Computed values

- triclinic In4O12Sn3 (space group No. 2), substitutional Co impurity at the Sn site (Co(Sn)): the study of a defect (r2SCAN, against HSE06's band edges) E_form (mid-gap Fermi level, growth conditions favoring the defect) 1.51 eV
- monoclinic SSe2Zr2 (space group No. 12): r2SCAN+rVV10 volumetric mass density 5.64 g cm⁻³, formation energy with respect to competing phases 17 meV/atom, atomisation energy per atom 5.78 eV atom⁻¹, Fermi-level density of states 0.49 per eV per atom
- tetragonal GdHfRh2 (space group No. 123), (110) face: r2SCAN vacuum work function 3.6 eV
- monoclinic GeLi5P3 (space group No. 15): r2SCAN shear modulus G 33 GPa, modulus of elasticity 78 GPa